Relaxed structures from a DFT study of Au on Si's site next to Se on Si's site in Si (Fd-3m)

They can include metastable forms, forms that only their symmetry keeps from distorting, and reference structures, such as a clean host or a free molecule. Many lattices were held, and may come from another functional. Learned potentials proposed many of the starting structures, and made any amorphous part.

A supercell with the defect (1 Au, 1 Se and 214 Si atoms, charge +1), relaxed in HSE06:
216
Lattice="16.3327 0 0 0 0 16.3327 0 -16.3327 0" pbc="T T T"
Si 0.682 -15.652 0.7
Si 11.552 -15.663 0.696
Si 6.133 -15.644 0.691
Si 3.421 -12.912 0.71
Si 8.851 -12.931 0.673
Si 14.293 -12.935 0.684
Si 0.689 -10.201 0.69
Si 6.129 -10.204 0.677
Si 11.571 -10.214 0.678
Si 3.402 -7.482 0.674
Si 8.844 -7.489 0.681
Si 14.287 -7.496 0.671
Si 0.669 -4.784 0.698
Si 6.12 -4.762 0.679
Si 11.558 -4.774 0.679
Si 14.269 -2.063 0.716
Si 3.399 -2.04 0.685
Si 8.838 -2.045 0.671
Si 10.202 -14.292 2.042
Si 7.494 -11.566 2.034
Si 12.93 -11.572 2.041
Si 10.208 -8.851 2.039
Si 4.767 -8.84 2.034
Si 15.651 -8.848 2.042
Si 2.042 -6.131 2.044
Si 7.481 -6.125 2.039
Si 12.924 -6.138 2.034
Si 4.762 -3.403 2.042
Si 10.195 -3.409 2.034
Si 7.486 -0.682 2.043
Si 4.778 -14.285 2.056
Si 15.65 -14.29 2.051
Si 2.048 -11.556 2.055
Si 15.644 -3.422 2.057
Si 2.043 -0.683 2.051
Si 12.911 -0.688 2.057
Si 3.408 -15.651 3.404
Si 8.848 -15.652 3.395
Si 14.283 -15.655 3.4
Si 0.682 -12.925 3.404
Si 6.141 -12.922 3.405
Si 11.567 -12.932 3.398
Si 3.411 -10.192 3.405
Si 8.849 -10.209 3.402
Si 14.29 -10.214 3.402
Si 0.68 -7.486 3.395
Si 6.124 -7.484 3.402
Si 11.566 -7.494 3.402
Si 3.401 -4.765 3.399
Si 8.839 -4.767 3.402
Si 14.281 -4.785 3.404
Si 11.548 -2.052 3.404
Si 0.678 -2.05 3.4
Si 6.12 -2.042 3.403
Si 12.909 -3.424 4.749
Si 15.647 -0.686 4.749
Si 2.051 -14.281 4.757
Si 7.507 -14.286 4.754
Si 12.926 -14.294 4.76
Si 4.777 -11.556 4.755
Si 10.212 -11.571 4.762
Si 15.656 -11.57 4.767
Si 12.929 -8.855 4.763
Si 2.047 -8.825 4.754
Si 7.487 -8.846 4.76
Si 4.762 -6.121 4.763
Si 10.201 -6.131 4.76
Si 15.643 -6.145 4.759
Si 2.039 -3.406 4.76
Si 7.478 -3.403 4.764
Si 4.763 -0.676 4.768
Si 10.188 -0.689 4.76
Si 0.68 -15.653 6.097
Si 6.15 -15.647 6.1
Si 11.546 -15.649 6.105
Si 3.417 -12.915 6.107
Si 8.857 -12.928 6.128
Si 14.287 -12.94 6.127
Si 0.685 -10.18 6.097
Si 6.131 -10.201 6.128
Si 11.572 -10.214 6.126
Si 3.405 -7.475 6.128
Si 8.844 -7.489 6.125
Si 14.288 -7.501 6.129
Si 0.684 -4.787 6.104
Si 6.118 -4.76 6.126
Si 11.557 -4.775 6.126
Si 14.277 -2.056 6.088
Si 3.393 -2.045 6.128
Si 8.831 -2.044 6.13
Si 4.804 -14.277 7.438
Si 2.056 -11.525 7.434
Si 15.611 -3.448 7.435
Si 12.885 -0.721 7.435
Si 10.211 -14.296 7.493
Si 15.691 -14.287 7.478
Si 7.497 -11.565 7.484
Si 12.938 -11.575 7.491
Si 10.209 -8.852 7.483
Si 15.655 -8.858 7.49
Si 4.768 -8.835 7.485
Si 2.037 -6.122 7.493
Si 7.481 -6.123 7.483
Si 12.917 -6.144 7.48
Si 4.758 -3.394 7.491
Si 10.189 -3.415 7.48
Si 7.474 -0.678 7.491
Si 2.045 -0.641 7.48
Si 14.209 -15.637 8.741
Si 0.696 -2.125 8.74
Si 8.838 -15.651 8.849
Si 3.447 -15.607 8.793
Si 0.723 -12.879 8.787
Si 6.132 -12.92 8.839
Si 3.413 -10.2 8.839
Si 8.858 -10.211 8.849
Si 0.682 -7.494 8.848
Si 6.122 -7.474 8.849
Si 14.282 -4.793 8.841
Si 11.54 -2.051 8.842
Si 11.59 -12.945 8.85
Si 14.303 -10.227 8.859
Si 11.565 -7.5 8.85
Si 8.832 -4.766 8.851
Si 3.387 -4.743 8.851
Si 6.103 -2.028 8.86
Si 2.145 -14.177 10.084
Se 15.55 -0.783 10.119
Si 7.48 -14.287 10.207
Si 12.951 -14.315 10.236
Si 10.22 -11.582 10.211
Si 15.686 -11.593 10.205
Si 4.805 -11.528 10.203
Si 2.046 -8.852 10.207
Si 12.935 -8.862 10.208
Si 7.5 -8.833 10.204
Si 4.751 -6.112 10.212
Si 10.196 -6.136 10.202
Si 15.647 -6.14 10.207
Si 12.88 -3.453 10.178
Si 2.018 -3.382 10.237
Si 7.47 -3.396 10.208
Si 10.193 -0.686 10.207
Si 4.737 -0.646 10.207
Si 3.444 -12.887 11.526
Si 11.555 -15.662 11.569
Si 6.116 -15.642 11.572
Au 0.884 -15.46 11.606
Si 14.4 -13.023 11.579
Si 8.846 -12.932 11.569
Si 0.691 -10.216 11.572
Si 6.151 -10.181 11.566
Si 11.599 -10.242 11.572
Si 3.401 -7.486 11.569
Si 8.849 -7.484 11.572
Si 14.288 -7.498 11.572
Si 0.671 -4.778 11.569
Si 11.543 -4.789 11.577
Si 6.091 -4.734 11.572
Si 14.194 -2.14 11.595
Si 8.834 -2.044 11.572
Si 3.308 -1.933 11.582
Si 4.75 -14.275 12.918
Si 10.205 -14.292 12.932
Si 2.059 -11.58 12.918
Si 7.488 -11.566 12.929
Si 12.982 -11.624 12.929
Si 10.22 -8.863 12.927
Si 15.658 -8.856 12.927
Si 4.768 -8.844 12.929
Si 2.041 -6.128 12.933
Si 7.47 -6.113 12.928
Si 12.925 -6.137 12.928
Si 4.708 -3.351 12.93
Si 10.196 -3.408 12.928
Si 15.668 -3.409 12.938
Si 7.476 -0.675 12.927
Si 12.925 -0.665 12.937
Si 15.701 -14.364 13.097
Si 1.965 -0.639 13.106
Si 8.842 -15.654 14.289
Si 3.416 -15.621 14.336
Si 0.717 -12.917 14.334
Si 6.121 -12.929 14.286
Si 11.581 -12.944 14.29
Si 3.405 -10.21 14.287
Si 8.851 -10.211 14.29
Si 14.305 -10.224 14.288
Si 0.679 -7.491 14.289
Si 6.123 -7.481 14.291
Si 11.567 -7.497 14.292
Si 3.389 -4.753 14.291
Si 8.837 -4.765 14.292
Si 14.276 -4.767 14.288
Si 11.566 -2.056 14.288
Si 6.109 -2.028 14.289
Si 14.272 -15.682 14.359
Si 0.652 -2.069 14.366
Si 7.485 -14.288 15.648
Si 10.216 -11.572 15.646
Si 12.931 -8.862 15.644
Si 2.045 -8.848 15.649
Si 7.489 -8.845 15.648
Si 4.761 -6.118 15.646
Si 10.201 -6.132 15.648
Si 15.65 -6.129 15.647
Si 7.472 -3.402 15.644
Si 10.205 -0.683 15.647
Si 2.06 -14.274 15.704
Si 12.907 -14.298 15.684
Si 4.768 -11.565 15.652
Si 15.659 -11.562 15.672
Si 2.036 -3.43 15.689
Si 12.923 -3.41 15.659
Si 4.772 -0.675 15.674
Si 15.631 -0.703 15.715
